Simulation summary

HSE03 gives CrAlH6 (R-3) a calculated E_gap of 2.5 eV.

DFT (PBEsol) predicts that Sn3CdSSe3 (R3m) has a volume of 25 Å³/atom.

r2SCAN+D3(BJ) gives Ca2CuSnN (P4/mmm) an electronic density of states near the Fermi level (within about 0.2 eV) of 0.710 states/eV per atom.

DFT (PBEsol) gives NbCuZn2 (P4/mmm) a lowest zone-centre optic mode frequency (negative when imaginary) of 133.4 1/cm, a 300 K lattice-scattering resistivity in the basal plane of 7.631 μΩ cm, a ρph(300 K) along c of 15.42 μΩ cm, an electron-phonon interaction constant lambda of 0.290 and an electron MFP at 300 K of 11.84 nm.

DFT (PBEsol) gives Pb3Se4 (Pbam) (remark: without LO-TO splitting) a top zone-centre optical mode of 153 1/cm.

DFT (PBEsol) gives SrHgO2 (P63/mmc) a static dielectric constant of 7.

r2SCAN+SOC predicts that Ta2Ti4C3N3 (P3m1) has a formation enthalpy of -1.2 eV/atom.

r2SCAN+SOC gives Tl2CdZnF6 (P4/mmm) (+1.2% biaxial strain in the (001) plane) a volume of 16 Å³/atom.

DFT (PBEsol) gives MoP (molybdenum phosphide) (P-6m2) (+1.5% [0001]/[11-20] shear strain) an electron-phonon resistivity at 300 K of 10 μΩ cm.

r2SCAN meta-GGA gives MnPt5 (Cmmm) a magnetic moment per atom of 0.9 μ_B/atom.

DFT (PBEsol) predicts that Y2AgHgGa4Al2 (C222) has a volume of 19 Å³/atom.

HSE06 hybrid DFT predicts that MnCo2Al3 (P4/mmm) has a calculated E_gap of 0.0 eV.

r2SCAN meta-GGA gives TiNbCN (Pmma) a volume of 10 Å³/atom.

TASK gives arsenopyrite iron sulfarsenide a calculated E_gap of 0.8 eV. When it is measured, the band gap is 0.78 eV.

HSE06 hybrid DFT gives WSO2 (Cmmm) a calculated E_gap of 0.0 eV.

r2SCAN meta-GGA gives Hf2NbRh6Zn3 (Immm) (remark: without LO-TO splitting) a top zone-centre optical mode of 223 1/cm.